Simulation summary

Ta2GaC MAX phase in P63/mmc
functional: rev-vdW-DF2
near-Fermi-level density of states (DOS, window half-width ≈ 0.4 eV): 0.360 states/eV per atom

TiVN in P3m1, neutral titanium-site vacancy (v_Ti), relative to the pure elements, supercell of 27 atoms
functional: r²SCAN+rVV10
formation energy: 4.3 eV